Calculated properties

formula & theory & remark & BDE(0 K) [eV] \\
\hline
SeH(NiPr$_2$) → SeH + NiPr$_2$ (gas phase) & ωB97M-V//ωB97X-D3(BJ) & not checked against measurements & 1.90 \\
gas-phase dissociation Zr(OMe)4(SMe2) → Zr(OMe)3(SMe2) + OCH3 & ωB97M-V//ωB97X-D3(BJ) & not checked against measurements & 4.81 \\